First-principles data

Compound & Symmetry & System & Theory & Calculated highest occupied to lowest unoccupied eigenvalue gap [eV] \\
\hline
PdSiS$_{2}$Se & C2/m & Se-site As, 1 in 6 & rVV10 & 0.188 \\